DFT results

We ran PBEsol ΔSCF on r²SCAN+rVV10 geometries on a C atom (bonded to H, 2 C and Mg; one of 4 alike) of intact adsorbed MgCp2 on bare Ir(111) (coverage 0.98 per nm²) (remark: its lab check passed, but had no case like this; partly dissociated, with a bond stretched by over 18%; a charge-transfer final state, so the main line may lie higher) and found that its binding energy Eb of the carbon 1s level with respect to the Fermi energy after calibration to one experimental line is 284.29 eV.

When a free-standing Hf0.5Zr0.5O2 slab (parent phase: monoclinic P21/c, orientation: (-111), cation layers: 5) (Hf/Zr alternating plane by plane, εxx = εyy = +1.5%, unpassivated) is calculated with one-shot HSE06 on r²SCAN+rVV10 orbitals and geometries (remark: not checked against measurements), the surface energy σ (mean of both faces, relative to the equally strained crystal) is 1.15 J/m^2, the total energy minus that of the strain-free bulk P21/c structure is 342.2 meV per cation and the E_rel of the parent bulk at equal strain (ref. unstrained bulk m-phase, P21/c) is 17.0 meV per cation.

We ran r²SCAN on nickel diffusing by the vacancy mechanism in orthorhombic Mo2C (space group #60) (replacing molybdenum, paired with a molybdenum vacancy, with a < c < b) (remark: this method missed its lab check; a lower path may be missing) and found that its diffusion activation energy at constant vacancy concentration is 2.40 eV.

When the reaction O-[C8H11O2Si]* + Ru(EtCp)2 → O-Ru(EtCp)* + [C8H11O2Si]EtCp (Ru(EtCp)2 = bis(ethylcyclopentadienyl)ruthenium) at a full inhibitor layer of trimethoxy(phenyl)silane (bound by SiPh(OMe)3 + H* → SiC8H11O2* + CH4O; 2.1 per nm²), less one molecule per cell, on amorphous SiO2 with 4.1×10¹⁴ OH/cm² (supercell area of 1.45 nm²) is calculated with rev-vdW-DF2//r²SCAN+rVV10 (remark: not checked against measurements; one patch of a glass that a learned potential made; the reference layer relaxed to a lower form; the slab has a lower form), the adsorbed-product state energy with respect to the isolated reactants is 2.94 eV and the ΔEr for non-interacting reactants going to non-interacting products is 3.55 eV.

We ran r²SCAN-D4//ωB97X-D3(BJ) on the gas-phase dissociative ionization e⁻ + NEt2 → CH3CH2NCH2 + CH3⁺ + 2 e⁻ (parent molecule: diethylaminyl radical) (remark: not checked against measurements) and found that its thermodynamic threshold energy at 0 K is 11.22 eV.

When heavily doped InGaZnO4 (R3m) in which 3.1×10²¹ tantalum atoms per cm³ replace 25% of the indium atoms (Ga and Zn on separate crystal planes, periodically arranged neutral dopants, cell fixed to the undoped r2SCAN one, spin-orbit interaction omitted) is calculated with r²SCAN (remark: the same calculation in HSE06 missed its lab check; its carriers are neither clearly free nor bound), the calculated ΔEg on doping (host-like band edges) is 0.003 eV.

When the carbon-silicon pair (C_O–Si_Hf) in monoclinic HfO2 (space group #14) (charge +3, spin 1/2, on the O site with 3 Hf at a mean 2.08 Å, about C1 symmetry, nucleus: Hf with 7 O at 2.04 to 2.42 Å, 3.2 Å from the atom with the most spin) is calculated with DD-PBE0 on HSE06 geometries, the atomic spin population (Voronoi partitioning) is 0.014 electrons.

We ran HSE on Al on Zn's site next to N on O's site in InGaZnO4 (space group P2/m) (with its cations ordered, in its lowest form at each charge) (remark: the supercell may bias an open shell's anisotropy; its two charges lie on unlike sites or axes; not checked against measurements) and found that its (+1/0) charge transition level above the VBM at -1.5% hydrostatic volume change is 1.316 eV, its (+1/0) charge transition level above the VBM at +1.5% hydrostatic volume change is 1.442 eV, its (+1/0) charge transition level above the VBM at -2% biaxial strain in the (001) plane is 1.488 eV, its (+1/0) charge transition level above the VBM at +2% biaxial strain in the (001) plane is 1.322 eV, its defect level E(+1/0) − Ev, uniaxially stressed along [100] to -1% strain is 1.383 eV and its defect level E(+1/0) − Ev, uniaxially stressed along [100] to +1% strain is 1.372 eV.

We ran scalar-relativistic Hartree-Fock on an isolated W⁰–Bi⁰ atom pair (lowest state found, referenced to the free atoms) (remark: not checked against measurements) and found that its V(r = 1 Å) is 366.2 eV and its V(r = 1.1 Å) is 238.6 eV.

When the Pt(PF3)4/Si2H6 thermal ALD process for PtSi on Si-terminated PtSi(011) (b < a < c) (doses: 10 Pa for 2 s then 100 Pa for 10 s, with 5 s purges) is calculated with a mean-field microkinetic model on optB88-vdW//rev-vdW-DF2 (worse than guessing on published processes) (remark: this model missed its lab check; growth from the precursor alone may be false; its growth probably isn't truly self-limited; saturation is unsure, as dense layers rebuild the surface; unlimited, CVD-like growth from an endless supply of gas; the amount may depend on the film's assumed reach), the net Pt atom uptake per ALD cycle at 300 °C is 21 atoms/nm², the net Si atom uptake per ALD cycle at 300 °C is 21 atoms/nm², the net Pt atom uptake per ALD cycle at 400 °C is 74 atoms/nm² and the net Si atom uptake per ALD cycle at 400 °C is 74 atoms/nm².

We ran ωB97M-V//r²SCAN+rVV10 on the reaction O-H* + MoO2Br2 → O-MoO2Br* + HBr on amorphous Ta2O5 with 4.7 OH per nm² (1.27 nm² cell) (remark: r2SCAN+rVV10 missed its lab check on barriers; a lower path may exist; one patch of a glass that a learned potential made; the slab has a lower form) and found that its transition-state energy referenced to the reactants at infinite separation is -0.85 eV.

We ran RPBE on r²SCAN geometries on dissolved Rh in orthorhombic TiSi2 (space group #70) (rich limits from the elemental reference phases or the onset of spontaneous vacancy formation, neglecting secondary compound phases) (remark: the same calculation in r2SCAN missed its lab check; this route is in doubt) and found that its equilibrium activation energy for diffusion by the Ti vacancy mechanism, relative to its most stable site (Ti-rich limit) is 7.70 eV, its activation energy for Si-vacancy-mediated diffusion at equilibrium under Ti-rich conditions, referenced to the most stable site is 1.77 eV, its activation energy for Ti-vacancy-mediated diffusion at equilibrium under Si-rich conditions, referenced to the most stable site is 5.64 eV and its equilibrium activation energy for diffusion by the Si vacancy mechanism, relative to its most stable site (Si-rich limit) is 4.36 eV.

When the reaction CH3CC* + O* → CH2CC* + OH* on W(110) is calculated with optB88-vdW//rev-vdW-DF2 (remark: not checked against measurements), the reaction energy for separately adsorbed reactants and products is 1.45 eV.

We ran harmonic transition-state theory on rev-vdW-DF2 on the reaction Ru(dmpd)2* → Ru(dmpd)* + dmpd* on Ru(10-11) (dmpd: 2,4-dimethylpentadienyl) (remark: this method missed its lab check on barriers; the path may rise further; only an estimate, as no saddle converged) and found that its 200 °C forward rate constant, log10(k/s⁻¹) is 9.9, its 300 °C forward rate constant, log10(k/s⁻¹) is 10.3, its 400 °C forward rate constant, log10(k/s⁻¹) is 10.6, its base-10 logarithm of the per-site reverse rate constant in s⁻¹ at 300 °C and unit coverages is -28.6 and its base-10 logarithm of the reactive sticking coefficient at 300 °C is 0.0.

When an interstitial oxygen atom in cubic OsSi (space group #221) is calculated with r²SCAN (remark: not checked against measurements), the defect formation energy relative to the lowest-energy O site at the Os-rich limit where a native defect becomes spontaneous is 1.35 eV, the defect formation energy relative to the lowest-energy O site at the Si-rich limit where a native defect becomes spontaneous is 2.94 eV and the relative formation energy of O (most stable site = 0) at chemical potentials midway between the two limits is 2.15 eV.

We ran RPBE//rev-vdW-DF2 on the reaction CH2NH2* → CHNH2* + H* on Hf/N-terminated HfN(100) (remark: not checked against measurements; the program warned about an electronic state) and found that its reaction energy for separately adsorbed reactants and products is 1.12 eV.